DFT results

1. c-silicon, germanium at a substitutional site complexed with an iron interstitial (Ge_Si–Fe_i), charge +1, spin 3/2, about Cs symmetry, nucleus: Si with 4 Si at 2.36 to 2.42 Å and 1 Fe at 2.71 Å, 2.71 Å from the atom with the most spin, mean of 2 alike: PBEsol on HSE06 geometries (remark: the isotropic part lacks core polarization) isotropic ²⁹Si hyperfine coupling a -4.27 MHz, axial ²⁹Si hyperfine coupling b (A∥ = a + 2b) -0.87 MHz
2. 4H-silicon carbide, carbon vacancy (V_C), 4H polytype, charge -1, spin 1/2, on the quasi-cubic site of C, about Cs symmetry, nucleus: Si with 4 C at 1.88 to 1.90 Å, 3.11 Å from the atom with the most spin, mean of 2 alike: PBEsol on HSE06 geometries (remark: the isotropic part lacks core polarization) isotropic ²⁹Si hyperfine coupling a -26.4 MHz, axial ²⁹Si hyperfine coupling b (A∥ = a + 2b) -2.30 MHz
3. β-silicon nitride, titanium substitutional on silicon (Ti_Si), charge -2, spin 1, about Cs symmetry, nucleus: Si with 4 N at 1.63 to 1.76 Å, 3.0 Å from the atom with the most spin, mean of 2 alike: PBEsol on HSE06 geometries (remark: the isotropic part lacks core polarization) isotropic ²⁹Si hyperfine coupling a -24.1 MHz, axial ²⁹Si hyperfine coupling b (A∥ = a + 2b) -0.77 MHz
4. alpha-quartz silica, carbon substitutional on silicon complexed with interstitial oxygen (C_Si–O_i), charge +1, spin 1/2, about C1 symmetry, nucleus: Si with 4 O at 1.61 to 1.62 Å, 2.97 Å from the atom with the most spin: PBEsol on HSE06 geometries (remark: the isotropic part lacks core polarization) isotropic ²⁹Si hyperfine coupling a 0.50 MHz, axial ²⁹Si hyperfine coupling b (A∥ = a + 2b) -0.48 MHz